According to PET-MAD-S 1.6 (machine-learned potential), HfTiN (Cmmm) (+3% biaxial strain in the (001) plane, other dimensions held) has an energy relative to the unstrained structure of 32.92 meV per atom and a direction-averaged in-plane stress σ$_{ip}$ (positive for tension) of 11.86 GPa. According to PET-OMat-S (machine-learned potential), Ag$_{3}$Cu$_{3}$Sn$_{2}$ (Pm) (-1% biaxial strain in the (001) plane) has an energy relative to the unstrained structure of 0.779 meV per atom and a direction-averaged in-plane stress σ$_{ip}$ (positive for tension) of -0.717 GPa. At the EAM (force field) level, CuMg$_{2}$ (Fddd) (+2% uniaxial strain along [010], other dimensions held) (remark: doubtful: it relaxed to a cell whose proportions differ from the given one's by over 8%) shows an energy relative to the unstrained structure of 1.729 meV per atom and a σ$_{uniaxial}$ (tensile > 0) of 1.374 GPa. According to MACE-MPA-0 (machine-learned potential), GeSiO4 (C2) (+3% biaxial strain in the (010) plane) has an energy relative to the unstrained structure of 8.337 meV per atom and a direction-averaged in-plane stress σ$_{ip}$ (positive for tension) of 2.719 GPa. At the LDA level, GaInN$_{2}$ (P3m1) (+1.5% biaxial strain in the (0001) plane) shows an energy relative to the unstrained structure of 5.435 meV per atom and a direction-averaged in-plane stress σ$_{ip}$ (positive for tension) of 4.530 GPa. According to PET-OMat-S (machine-learned potential), Nb$_{4}$Ru$_{5}$Ti (P4/mmm) (+3.6% shear strain between [001] and [100]) has an energy relative to the unstrained structure of 3.928 meV per atom and a τ$_{shear}$ of 2.212 GPa. At the GGA-PBEsol level, KLiSe (P4/nmm) (-0.8% uniaxial strain along [100]) shows an energy relative to the unstrained structure of 0.245 meV per atom and a σ$_{uniaxial}$ (tensile > 0) of -0.367 GPa. At the MACE-MPA-0 (machine-learned potential) level, Ti2SiGeN4O2 (P1) (-0.5% biaxial strain in the (001) plane) shows an energy relative to the unstrained structure of 0.282 meV per atom and a direction-averaged in-plane stress σ$_{ip}$ (positive for tension) of -0.576 GPa. According to PET-OMAD-S (machine-learned potential), GeSi (Imm2) (-2.25% biaxial strain in the (100) plane, other dimensions held) has an energy relative to the unstrained structure of 13.23 meV per atom and a direction-averaged in-plane stress σ$_{ip}$ (positive for tension) of -4.592 GPa. At the GGA-PBE level, Ga2InAl2N5 (R3m) (+1% biaxial strain in the (0001) plane) shows an energy relative to the unstrained structure of 3.189 meV per atom and a direction-averaged in-plane stress σ$_{ip}$ (positive for tension) of 5.046 GPa. At the GFN1-xTB (tight binding) level, HfTi7N4 (Imm2) (+2.25% shear strain between [010] and [001]) shows an energy relative to the unstrained structure of -58.61 meV per atom and a τ$_{shear}$ of -5.809 GPa. At the GGA-PBEsol level, CdZn3S4 (Pm) (-2.4% biaxial strain in the (100) plane, other dimensions held) shows an energy relative to the unstrained structure of 13.89 meV per atom and a direction-averaged in-plane stress σ$_{ip}$ (positive for tension) of -4.443 GPa. According to LDA, lithium metathiogermanate (Cc) (+3.38% shear strain between [001] and [010]) (remark: doubtful: it includes the strain energy of another functional's geometry) has an energy relative to the unstrained structure of 1.454 meV per atom. At the PET-OMAD-S+D3(BJ) (machine-learned potential) level, AsNa$_{6}$PS$_{4}$Se$_{4}$ (P1) (+1% biaxial strain in the (001) plane, other dimensions held) shows an energy relative to the unstrained structure of 0.889 meV per atom and a direction-averaged in-plane stress σ$_{ip}$ (positive for tension) of 0.656 GPa. At the LDA level, Ge$_{5}$Si$_{5}$Sn$_{2}$ (P3m1) (+2% uniaxial strain along [11-20]) shows an energy relative to the unstrained structure of 3.136 meV per atom and a σ$_{uniaxial}$ (tensile > 0) of 2.318 GPa. At the PET-OMat-S+D3(BJ) (machine-learned potential) level, Ga2PAs (P3m1) (+1.5% shear strain between [11-20] and [1-100]) shows an energy relative to the unstrained structure of 0.604 meV per atom and a τ$_{shear}$ of 0.621 GPa.